With r2SCAN molecular dynamics, we obtain for the recoil ejection of GeH2SiF3 from the surface of H/Si0.5Ge0.5(100)-(2×1) (1 H per dimer atom) + HF (4.9 nm⁻²) (GeH2SiF3 with 1 Ge-Si bond to the surface given 4.507 eV of translational energy straight out along the normal, its Ge starting 1.66 Å under the highest atom, single run in a 1.22 nm² cell at 0 K) (remark: may be off, as the trajectory didn't conserve energy well) a net spin moment inside the atomic spheres of the GeH2SiF3 at 625.3 fs of 0.42 μ_B, a net spin moment inside the atomic spheres of the GeH2SiF3 at 712.3 fs of 0.46 μ_B and a net spin moment inside the atomic spheres of the GeH2SiF3 at 790.3 fs of 0.43 μ_B.